{"formula": "Zn₂AuY₃", "sg": "P3̄m1, No. 164", "xc": "HSE12s", "calculated band gap [eV]": 0.00}
{"formula": "NbW", "sg": "Cmmm", "xc": "rMS-RPBEl", "calculated band gap [eV]": 0.00}
{"formula": "ordered Rb₂PtSTe₀.₅Se₀.₅", "sg": "Cm, No. 8", "xc": "revPBE0+SOC", "calculated band gap [eV]": 2.71}
{"formula": "VS₂", "sg": "P6₃mc, No. 186", "xc": "MS-PBEl", "remark": "not the ground state; doubtful", "calculated band gap [eV]": 0.00}
{"formula": "B₂AsSb", "sg": "R3m, No. 160", "case": "+1.5% [11̄00] uniaxial strain", "xc": "SOGGA", "calculated band gap [eV]": 0.42}
{"formula": "Al₃In₂N₄As", "sg": "R3m, No. 160", "xc": "HSE06 hybrid DFT", "calculated band gap [eV]": 0.00}
{"formula": "ordered AlP₀.₆₂₅Sb₀.₃₇₅", "sg": "Pm, No. 6", "case": "biaxial ε∥ = +1.5%, (010) plane", "xc": "HSE06 hybrid DFT", "calculated band gap [eV]": 0.97}
{"formula": "MgSi₂O₅", "sg": "Cmcm, No. 63", "case": "in the unit cell of MgTi₂O₅", "xc": "DD-RSH-CAM+SOC", "calculated band gap [eV]": 6.33}